* Eu$_2$ReTc$_3$ [P6$_3$/mmc]: PBE+U length of lattice vector a 5.563 Å, lattice parameter c 8.623 Å
* Co$_3$FePd [P1], ordered, space group Cm: HSE12 calculated energy gap 0.00 eV
* EuRh$_2$ [Fd$\bar{3}$m], -1.2% biaxial strain parallel to (001): BEEF-vdW calculated energy gap 0.00 eV
* Cu$_7$La$_3$Pd$_2$ [R$\bar{3}$m]: PET-OMat-S (machine-learned potential) K$_0$ 89 GPa